With HSE06, we obtain for interstitial O near the interface of SiO2 on 4H-SiC(11-20) (1.4 Å into the 4H-SiC from interface 1, bonded to 2 Si at charge +2, bonded to 3 Si at charge -2, Fermi level at the VBM of 4H-SiC, against O2 molecules) (remark: one site in one model; includes a wider rearrangement of the stack; the defect moves or rebonds away from this site; not checked against measurements) an E_f (q = 0) of -1.02 eV, an E_f (q = -1) of 2.72 eV and an E_f (q = -2) of 5.97 eV.

Calculations on an As vacancy near the interface of pseudomorphic Al0.25Ga0.75As on GaAs(001) (6.4 Å into the GaAs from interface 1, at a site bonded to 4 Ga, Fermi level at the VBM of GaAs, against grey As) with HSE06 (remark: one site in one model; the defect moves or rebonds away from this site; not converged with the cell's size; not checked against measurements) yield an E_f (q = -2) of 5.54 eV and an E_f (q = -3) of 6.26 eV.

Calculations on N_O point defect close to the interface of amorphous Al2O3 on amorphous InGaZn4O7 (6.4 Å into the amorphous InGaZn4O7 from interface 1, at a site bonded to 1 Ga + 1 In + 2 Zn, Fermi level at the VBM of amorphous InGaZn4O7, against N2 molecules and O2 molecules) with HISS (remark: one site in one model; includes a wider rearrangement of the stack; not checked against measurements) yield an E_f (q = +2) of 0.32 eV and an E_f (q = +1) of 2.23 eV.

With r²SCAN+rVV10//rev-vdW-DF2, we obtain for SiCH3 at Ni-terminated Ni2Si(100) (δ phase, b < a < c axis convention) precovered by 2.9 PF3 per nm² (1.05 nm² cell) (remark: the same calculation in rev-vdW-DF2 missed its lab check on clean surfaces) a formation energy taking CH4(g), SiH4(g) and H2(g) as reference states of -0.85 eV and an E_ads − E_ads(clean surface), positive if weaker of 0.03 eV.

Calculations on O adatom on the Mo(321) surface with an initial I areal density of 6.3 nm⁻² (1.11 nm² cell) with RPBE//rev-vdW-DF2 (remark: the same calculation in rev-vdW-DF2 missed its lab check on clean surfaces) yield a formation energy ΔEf with respect to gaseous H2O and H2 of -0.76 eV and an E_ads − E_ads(clean surface), positive if weaker of 0.66 eV.

Calculations on an As vacancy near the interface of Al2O3 on In0.5Ga0.5As(110) (3.1 Å into the In0.5Ga0.5As from interface 1, the upper (110) face of In0.5Ga0.5As against Al2O3, at a site bonded to 2 Ga + 2 In, Fermi level at the VBM of In0.5Ga0.5As, against grey As) with r²SCAN (remark: one site in one model; includes a wider rearrangement of the stack; not checked against measurements) yield an E_f (q = 0) of 1.76 eV.

Calculations on F_i in a-In-Zn-O (In:Zn = 2:1) (at a site where it rests at charge -1 as a fluoride ion, with F bonded to Zn at 1.91 Å, Zn at 2.22 Å, In at 2.37 Å, Fermi level at the conduction band minimum, against ½F2) with r²SCAN (remark: a learned potential made the glass; not checked against measurements; one site in one model; includes a lasting rearrangement of the glass) yield an E_f (q = -1) of -2.90 eV.

Calculations on CH3C(CH)NC(CH2)NC(CH2)CH2 on Al/Cu-terminated η2-CuAl(001) (axis setting b < c < a) with RPBE//rev-vdW-DF2 (remark: the same calculation in rev-vdW-DF2 missed its lab check) yield a formation energy taking CH4(g), NH3(g) and H2(g) as reference states of 11.05 eV.